Simulation summary

We ran r2SCAN meta-GGA on the point defect H_i in Mo3Ge2Si4 in #71 and found that its Eb of one added H atom is -1.05 eV and its effective volume of one added hydrogen atom is 3.1 Å3.
We ran r2SCAN meta-GGA on the point defect H_i in Ni2Pd4Pt3 in #139 and found that its Eb of one added H atom is 0.08 eV, its effective volume of one added hydrogen atom is 3.7 Å3, its change in the cell's net magnetic moment due to a single hydrogen interstitial is -1.2 Bohr magnetons and its decrease in total magnetic moment on adding one H atom is 1.20 Bohr magnetons.
We ran r2SCAN meta-GGA on the point defect H_i in TiTa2N3 in #194 and found that its Eb of one added H atom is -1.23 eV, its effective volume of one added hydrogen atom is 3.4 Å3 and its change in the cell's net magnetic moment due to a single hydrogen interstitial is 0.90 Bohr magnetons.
We ran r2SCAN meta-GGA on the point defect H_i in Nb2B3 in #63 and found that its Eb of one added H atom is -0.79 eV, its effective volume of one added hydrogen atom is 2.3 Å3 and its change in the cell's net magnetic moment due to a single hydrogen interstitial is 0.00 Bohr magnetons.